Calculated properties

r2SCAN predicts that monoclinic Sc3WN4 (P2/c, #13) has a density of states within about 0.4 eV of the Fermi level of 0.166 states/eV per atom.
r2SCAN gives monoclinic ordered Ta2.5Nb1.5N3 (C2/m, #12) a calculated band gap of 0.00 eV.
HSE06 predicts that cubic VGaF3 (Pm-3m, #221) (+2% biaxial strain in the (001) plane) has a density of 4.014 g/cm³, a mean distance to the nearest neighbour of 2.257 Å, a shortest distance from F to its first shell of neighbours of 2.055 Å, a longest distance from F to its first shell of neighbours of 2.114 Å and a strain normal to the (001) plane of -0.850 %.
HSE06 predicts that Pb2Cd2SSe3 (P3m1) has a calculated smallest direct gap of 2.167 eV and a hole mass (harmonic mean over directions) of 0.555 m_e.
SevenNet-0+D3(BJ) (machine-learned potential) predicts that monoclinic C5H4Cl2OS2 (C2/c, #15) has a shear modulus (Hill average) of 5.60 GPa, a Young's modulus (Hill average) of 14.77 GPa and a Poisson's ratio (Hill average) of 0.318.
PET-OMAD-S (machine-learned potential) predicts that rhombohedral ordered In0.25Al0.75N (R3m, #160) has a volume of 11.7 Å³/atom.
PBEsol predicts that Ta4Nb3W (P4/mmm) has a volume of 17.3 Å³/atom.
r2SCAN gives rhombohedral Co3CuAl3 (R3m, #160) (+1.5% uniaxial strain along [0001]) a net magnetic moment of 0.62 μB/atom.
PBEsol+DMFT gives Zr4CrCN4 (Imm2) a largest lasting moment of a d shell in the paramagnet of 2.195 μB and a largest instantaneous moment of a d shell of 2.739 μB.
DD-r2SCANH gives tetragonal Sr2Sc2O5 (P4/mmm, #123) (-0.75% biaxial strain in the (100) plane) a calculated smallest direct gap of 4.534 eV.
r2SCAN gives tetragonal ordered Hg0.4Zn0.6Te (I-4m2, #119) (-3% biaxial strain in the (001) plane) a strain normal to the (001) plane of 3.477 %.
HSE06 predicts that tetragonal Pb2ZrO2Se2 (I4/mmm, #139) (+1% uniaxial strain along [110]) has a calculated smallest direct gap of 2.183 eV, a hole mass (harmonic mean over directions) of 0.260 m_e, an energy relative to the unstrained cell of 1.365 meV/atom and a uniaxial stress, positive in tension of 2.130 GPa.